δ′-NbN by HSE06 hybrid DFT => theoretical bandgap 0.0 eV [observed: NbN (δ, cubic, Fm-3m): band gap 0 eV (a metal, no gap)]